DFT results

Task: estimate the harmonic transition-state theory on rev-vdW-DF2 result for the reaction Ru(C2H5)Cp(CO)2* → RuCp(CO)2* + C2H5* on Ru(0001) precovered with 7.5 NH per nm² (1.59 nm² cell) (remark: this method missed its lab check on clean surfaces' barriers; may be too fast, as any rise to the separated fragments isn't counted).
Answer: log10 of the forward rate constant in s⁻¹ (200 °C) 3.3, log10 of the forward rate constant in s⁻¹ (300 °C) 4.9, log10 of the forward rate constant in s⁻¹ (400 °C) 6.1 and log10 of the reaction probability per collision from the gas (300 °C, if the layer doesn't block it) 0.0

Q: What does harmonic transition-state theory on optB88-vdW//rev-vdW-DF2 give for the elementary step *Al(CH3)3 + *MoBr4 → *Al(CH3)3Br + *MoBr3 on the Mo(110) surface (remark: the same calculation in rev-vdW-DF2 missed its lab check on barriers; close to its periodic image, so may depend on the cell's size; only an estimate, as no saddle converged; a reactant or product has no intact minimum)?
A: The log10 of the forward rate constant in s⁻¹ (200 °C, per site at unit coverages) is 10.1, the log10 of the forward rate constant in s⁻¹ (300 °C, per site at unit coverages) is 10.6 and the log10 of the forward rate constant in s⁻¹ (400 °C, per site at unit coverages) is 11.0.